Computed values

compound  symmetry  case  functional  remark  result
baddeleyite-type HfO$_2$  -  Hg substituting for Hf (HgHf), N↑ − N↓ equivalent to 0 μB at q = 0 and 1 μB at q = -1  HSE06 + one-dimensional multiphonon theory  a lower electronic state was found; the carrier changes its orbital on the way; one vibration describes it poorly; the host also self-traps holes; near or past the s-wave limit, so it only shows fast capture; such values missed their lab check badly, and real capture can be far faster  direct NMP hole capture cross section, 300 K, charge state -1 1.1e-13 cm²; direct NMP hole capture cross section, 150 K, charge state -1 2.4e-13 cm²; direct NMP hole capture cross section, 450 K, charge state -1 6.1e-14 cm²; nonradiative hole capture coefficient at room temperature, direct multiphonon emission, for a centre initially in charge state -1 7e-07 cm³/s; local Arrhenius activation energy of the cross-section for capturing a hole at charge -1, near 300 K -0.03 eV
β-Si$_3$N$_4$  -  C interstitial (C$_{\mathrm{i}}$), N↑ − N↓ equivalent to 2 μB at q = 0 and 1 μB at q = -1  DD-r2SCAN + one-dimensional multiphonon theory with HSE06 coupling  other routes probably dominate; near or past the s-wave limit, so it only shows fast capture; such values missed their lab check badly, and real capture can be far faster  direct NMP hole capture cross section, 300 K, charge state -1 4e-18 cm²
bixbyite In2O3  Ia-3  Mo on In's site, on the In site with 6 O neighbours at a mean 2.19 Å, net spin 1 μB at charge +2 and 2 μB at charge +1, in a metastable form at charge +2  r2SCAN + one-dimensional multiphonon theory with HSE06 coupling  from an extrapolated curve; other routes probably dominate; such values missed their lab check badly, and real capture can be far faster  direct NMP electron capture cross section, 300 K, charge state +2 3.6e-17 cm²
Ga1 In1 O4 Zn1  P2/m  F interstitial (F$_{\mathrm{i}}$), ordered cation arrangement, net magnetization 1 μB (q = 0), 0 μB (q = -1)  r2SCAN + one-dimensional multiphonon theory with HSE06 coupling  from an extrapolated curve; other routes probably dominate; such values missed their lab check badly, and real capture can be far faster  direct NMP hole capture cross section, 300 K, charge state -1 5.8e-18 cm²
α-Al$_2$O$_3$  R-3c  Ir interstitial (Ir$_{\mathrm{i}}$), N↑ − N↓ equivalent to 1 μB at q = +2 and 0 μB at q = +1  r2SCAN + one-dimensional multiphonon theory with HSE06 coupling  other routes probably dominate; depends on where the coupling is taken; such values missed their lab check badly, and real capture can be far faster  direct NMP electron capture cross section, 300 K, charge state +2 2e-17 cm²
wurtzite GaN  -  Pt substituting for Ga (PtGa), N↑ − N↓ equivalent to 2 μB at q = +1 and 3 μB at q = 0  HSE06 + one-dimensional multiphonon theory  other routes probably dominate; such values missed their lab check badly, and real capture can be far faster  direct NMP electron capture cross section, 300 K, charge state +1 3.3e-23 cm²; direct NMP electron capture cross section, 150 K, charge state +1 3.9e-24 cm²; direct NMP electron capture cross section, 450 K, charge state +1 4.1e-22 cm²; electron capture coefficient C$_n$ at room temperature by direct multiphonon capture, initial charge state +1 8.7e-16 cm³/s; activation energy of the electron capture cross-section near 300 K, charge state +1 0.13 eV
α-quartz SiO2  P3221  Cu on Si's site, net spin 3 μB at charge 0 and 2 μB at charge -1  DD-r2SCAN + one-dimensional multiphonon theory with HSE06 coupling  the carrier changes its orbital on the way; a real capture probably passes through an excited state; from an extrapolated curve; near or past the s-wave limit, so it only shows fast capture; depends on where the coupling is taken; such values missed their lab check badly, and real capture can be far faster  direct NMP hole capture cross section, 300 K, charge state -1 2.2e-18 cm²
zincblende InP  -  Ir substituting for In (IrIn), N↑ − N↓ equivalent to 2 μB at q = 0 and 3 μB at q = -1  r2SCAN + one-dimensional multiphonon theory with HSE06 coupling  the spin is unsure; such values missed their lab check badly, and real capture can be far faster  direct NMP electron capture cross section, 300 K, charge state 0 1.1e-16 cm²
diamond cubic Si  Fd-3m  N–Sb defect pair (N$_{\mathrm{i}}$–Sb$_{\mathrm{Si}}$), N↑ − N↓ equivalent to 1 μB at q = +1 and 0 μB at q = 0  HSE06 + one-dimensional multiphonon theory  such values missed their lab check badly, and real capture can be far faster  direct NMP hole capture cross section, 300 K, charge state 0 1.6e-15 cm²; direct NMP hole capture cross section, 150 K, charge state 0 2.9e-15 cm²; direct NMP hole capture cross section, 450 K, charge state 0 1.1e-15 cm²; nonradiative hole capture coefficient at room temperature, direct multiphonon emission, for a centre initially in charge state 0 2.4e-08 cm³/s; local Arrhenius activation energy of the cross-section for capturing a hole at charge 0, near 300 K -0.02 eV
Hf1 O4 Zr1  Pc  Pt substituting for Hf (PtHf), N↑ − N↓ equivalent to 1 μB at q = -5 and 0 μB at q = -6  HSE06 + one-dimensional multiphonon theory  it has rearranged away from the named sites; one charge is never the lowest (negative U); an unsure charge correction; the repulsion is overstated; such values missed their lab check badly, and real capture can be far faster  direct NMP electron capture cross section, 300 K, charge state -5 5e-23 cm²; direct NMP electron capture cross section, 450 K, charge state -5 6.3e-22 cm²; electron capture coefficient C$_n$ at room temperature by direct multiphonon capture, initial charge state -5 4.4e-16 cm³/s; activation energy of the electron capture cross-section near 300 K, charge state -5 0.17 eV
monoclinic ZrO$_2$  -  Te substituting for O (TeO), 4-fold Zr-coordinated O site, mean distance 2.21 Å, total magnetic moment 1 μB for q = +5 and 0 μB for q = +4, metastable configuration for q = +4  HSE06 + one-dimensional multiphonon theory  it has rearranged away from the named sites; one charge is never the lowest (negative U); an unsure charge correction; the host also self-traps holes; the repulsion is overstated; depends on where the coupling is taken; such values missed their lab check badly, and real capture can be far faster  direct NMP hole capture cross section, 300 K, charge state +4 1.2e-22 cm²; direct NMP hole capture cross section, 450 K, charge state +4 2.1e-21 cm²; nonradiative hole capture coefficient at room temperature, direct multiphonon emission, for a centre initially in charge state +4 7.6e-16 cm³/s; local Arrhenius activation energy of the cross-section for capturing a hole at charge +4, near 300 K 0.20 eV
beta-Ga2O3  C2/m  As on O's site, on the O site with 3 Ga neighbours at a mean 1.87 Å, net spin 1 μB at charge +2 and 0 μB at charge +1, in a metastable form at charge +2  HISS + one-dimensional multiphonon theory with HSE06 coupling  one charge is never the lowest (negative U); the host also self-traps holes; from an extrapolated curve; the repulsion is overstated; such values missed their lab check badly, and real capture can be far faster  direct NMP hole capture cross section, 300 K, charge state +1 1.5e-20 cm²
4H-SiC  -  interstitial C (C$_{\mathrm{i}}$), N↑ − N↓ equivalent to 0 μB at q = +2 and 1 μB at q = +1  HISS + one-dimensional multiphonon theory with HSE06 coupling  from an extrapolated curve; other routes probably dominate; such values missed their lab check badly, and real capture can be far faster  direct NMP electron capture cross section, 300 K, charge state +2 2.6e-24 cm²
CuAu-I ordered InGaAs$_2$  P-4m2  Ir substituting for Ga (IrGa), N↑ − N↓ equivalent to 0 μB at q = +2 and 1 μB at q = +1  HSE06 + one-dimensional multiphonon theory  such values missed their lab check badly, and real capture can be far faster  direct NMP hole capture cross section, 300 K, charge state +1 1.7e-15 cm²; direct NMP hole capture cross section, 150 K, charge state +1 9e-16 cm²; direct NMP hole capture cross section, 450 K, charge state +1 2e-15 cm²; nonradiative hole capture coefficient at room temperature, direct multiphonon emission, for a centre initially in charge state +1 3e-08 cm³/s; local Arrhenius activation energy of the cross-section for capturing a hole at charge +1, near 300 K 0.01 eV